Calculated properties

B3LYP-D4/C-PCM predicts that TS3 of In-P bond oxidation by aqueous H₂O₂ in the In(OH)₂(H₂O)-PH₂ model cluster of InP (no further explicit waters, etchant at 1 mol/L, multistep oxidation; at this point: P-O forms, In-P breaks, O-O breaks and H transfer) has an In-P bond distance (bond to the leaving group) of 2.996 Å and a magnitude of the imaginary frequency ν‡ of 575 1/cm.